Formula & Symmetry & System & Theory & Remark & Result \\
\hline
ZrSiO4 & I41/amd & N migration by the interstitial mechanism, path: the lowest for long-range travel, charge -3 & HSE & a rival form or path lies close; not checked against measurements & migration volume ΔV$_{m}$ = ∂E$_{m}$/∂P -5.0 Å^3; slope of migration energy vs. tensile biaxial strain in the (001) plane 133 meV/%; minimum strain derivative of the migration barrier over orientations, uniaxial stress along [100] (tensile strain positive) 62 meV/%; maximum strain derivative of the migration barrier over orientations, uniaxial stress along [100] (tensile strain positive) 65 meV/% \\
gas-phase dissociation LaCp2H⁻ → LaCpH⁻ + Cp & - & - & ωB97M-V//ωB97X-D3(BJ) & not checked against measurements & fragmentation energy at 0 K 4.29 eV \\
Ti(N(CH3)2)2Cl2 adsorbed on Al-terminated γ-TiAl(110) precovered with 6.6 H per nm² & - & supercell area of 1.37 nm² & rev-vdW-DF2 & the layer rearranges into a lower form than its reference & intramolecular Ti–Cl bond length of the adsorbed species 2.42 Å \\
layered hexagonal (held flat) AlN with Mg on 12.5% of the cation sites and W on 4.17% of the cation sites & - & stress-free, one quasi-random Al40Mg6W2N48 cell & DFT-LDA & not checked against measurements & lattice constant a 3.317 Å; unit-cell edge c 4.154 Å \\